First-principles data

According to MACE-MPA-0 (machine-learned potential), Pd8AgGe2 [C2/m] has a heat of formation of -0.31 eV per atom.
According to HISS, trigonal TaTi2SiC4 [P3m1, no. 156] (under biaxial strain of -1.5% in the (10-10) plane) has a calculated bandgap energy of 0.00 eV.
At the r²SCAN+rVV10 level, cubic Fe7Cu [Fm-3m, no. 225] (remark: doubtful: the average over energy may be far from the value at the Fermi level itself, and can even change the other way) shows a DOS near EF (about ±0.2 eV) of 0.830 states/eV per atom.
At the PBEsol level, monoclinic MgAgScSe3 [Cm, no. 8] shows a lowest q = 0 optical phonon frequency ν_opt (minus sign if imaginary) of 29.63 cm⁻¹.
According to HSE06+D3(BJ), hexagonal VS2 [P-6m2, no. 187] (in the unit cell of MoS2) (remark: doubtful) has a calculated bandgap energy of 0.82 eV.
At the r2SCAN level, hexagonal Ti3Sn (under uniaxial strain of -0.75% in the [0001] direction) shows a strain energy per atom of 0.780 meV/atom and a σ (uniaxial, tension positive) of -1.520 GPa.
At the HSE06 level, orthorhombic Sr2Co2CuO5 [Amm2, no. 38] (remark: doubtful: the cells may be in different spin or electronic states, so their differences needn't come from the stated change) shows a largest atomic spin magnetic moment of 2.646 μB.
At the PBEsol level, monoclinic LaCN2Cl [P21/m, no. 11] (under biaxial strain of -2.4% in the (001) plane) shows a strain energy per atom of 12.28 meV/atom and a direction-averaged in-plane stress σip (positive for tension) of -5.296 GPa.
According to PBEsol, Ag7Cu [P4/mmm] (-2% biaxial strain in the (110) plane) has a mean atomic volume of 15.7 Å3/atom.
At the GFN1-xTB (tight binding) level, orthorhombic Pd7Cu [Fmmm, no. 69] shows a mean atomic volume of 15.5 Å3/atom.
According to r2SCAN, orthorhombic Hf4RhCu [Cmmm, no. 65] (remark: doubtful: two programs disagree under PBEsol) has a n(589 nm) of 3.514 and a k at 193 nm of 2.332.
According to r2SCAN, orthorhombic Ir2NiCuAl6 [Amm2, no. 38] (5 GPa) has a DOS near EF (about ±0.2 eV) of 0.310 states/eV per atom.
According to r2SCAN, PbSn2HgTe4 [Imma] (Imma order with 46% unlike pairs) has a DOS near EF (about ±0.4 eV) of 0.338 states/eV per atom and a ΔE relative to the P2/m configuration of -0.110 meV/atom.
According to r2SCAN, orthorhombic PdSiS [Pca21, no. 29] has an isotropic aggregate VS of 3.475 km s⁻¹ and a θD from the mean sound velocity of 452.9 K.
According to LDA, SnGeSi4N8 [I-4] (remark: doubtful: it includes the strain energy of another functional's geometry) has a heat of formation of -0.96 eV per atom.
At the MACE-MPA-0 (machine-learned potential) level, tetragonal Zr2Si [I4/mcm, no. 140] (under uniaxial strain of +1.5% in the [001] direction) shows a strain energy per atom of 2.093 meV/atom and a σ (uniaxial, tension positive) of 2.287 GPa.